UFe4C4 in I4/m by DFT-r2SCAN (remark: doubtful: it includes the strain energy of another functional's geometry) -> E_f 0.09 eV per atom
HfZr₂S₂Te₄ in Cm, No. 8, +1.2% biaxial strain in the (001) plane by rev-vdW-DF2 -> volume 28.3 A^3/atom
orthorhombic molybdenum hexafluoride by r2SCAN+D3(BJ) -> mean nearest-neighbour (NN) spacing 1.836 Å, shortest Mo nearest-neighbour distance 1.834 Å, d_max from Mo to its first coordination shell 1.839 Å
InScBi in P4/nmm by DFT-r2SCAN -> volume 26.9 A^3/atom
MgCdZn₄Se₆ in P3m1, No. 156 by evGW@r2SCAN -> theoretical energy gap 2.43 eV
HfNb₂Si₂C₅ in P3m1, No. 156 by PET-OMat-S (machine-learned potential) -> E_f 0.06 eV per atom
Zr₈In₄Cd₃Ga in I4/mmm, No. 139 by vdW-DF2 -> near-Fermi-level density of states (DOS, window half-width ≈ 0.4 eV) 0.769 states/eV per atom
CrPd₂ in Fmmm, No. 69 by rMGGAC -> near-Fermi-level density of states (DOS, window half-width ≈ 0.4 eV) 0.731 states/eV per atom, largest on-site spin moment 3.216 μB
ordered Sn₀.₅Ge₀.₅Te in P4/mmm, No. 123 by SevenNet-l3i5 (machine-learned potential) -> elastic stiffness coefficient c44 14.54 GPa, ν (Hill average) 0.248, longitudinal sound speed in the polycrystalline material 3.673 km/s, polycrystalline shear wave velocity 2.127 km/s, θD from the mean sound velocity 225.6 K
Ti3Pt2NiSi3 in P3m1, +2% uniaxial strain along [11-20] by LAK (remark: doubtful) -> me* 2.38 m_e
Cs₂NpCl₆ in Fm3̄m, No. 225 by DFT-r2SCAN (remark: doubtful) -> me* 4.07 m_e
Ta3Au5 in P4/mmm by DFT (LDA) -> near-Fermi-level density of states (DOS, window half-width ≈ 0.2 eV) 0.769 states/eV per atom
Sc2Ti2BiSb in I4mm by SevenNet-0 (machine-learned potential) -> E_f -0.62 eV per atom
V₃AlN in Cmcm, No. 63 by DFT (LDA) (remark: doubtful: it includes the strain energy of another functional's geometry) -> E_f -0.80 eV per atom
Co₅Al in P4/mmm, No. 123 by DFT-PBEsol -> bulk elastic modulus 213 GPa
PuRu3B2 in P6/mmm by AM05 -> net spin moment 0.67 Bohr magnetons per atom
HfMn₂Ni₉ in P4/mmm, No. 123 by DFT-PBEsol -> net spin moment 0.71 Bohr magnetons per atom
Nb₄Au₃ in P6/mmm, No. 191 by DFT-HSE06 -> elastic stiffness coefficient c33 320.1 GPa, elastic stiffness coefficient c44 76.71 GPa, ν (Hill average) 0.346, longitudinal sound speed in the polycrystalline material 4.644 km/s, polycrystalline shear wave velocity 2.254 km/s, θD from the mean sound velocity 289.1 K
Rb₂TiWN₄ in I4̄, No. 82, -1% biaxial strain in the (001) plane by PET-OMat-S (machine-learned potential) -> volume 19.0 A^3/atom
magnesium hexafluorostannate (MgSnF₆) in P3̄1c, No. 163 by DFT-r2SCAN -> volume 12.6 A^3/atom
Na₂CdBr₄ in Cmmm, No. 65, -2.25% uniaxial strain along [001], other dimensions held by mTASK -> me* 0.70 m_e
CaV₂O₅ in Pmmn, No. 59 by DFT-HSE06 (remark: not the ground state) -> theoretical energy gap 3.07 eV
H₄Hg₂N₂BrCl in Pmm2, No. 25, -1.2% biaxial strain in the (001) plane by DFT-HSE06 -> d_max from H to its first coordination shell 1.022 Å, out-of-plane strain normal to (001) 1.414 %
Cr4NiGaC2 in P-6m2 by r2SCAN+rVV10 -> near-Fermi-level density of states (DOS, window half-width ≈ 0.2 eV) 0.957 states/eV per atom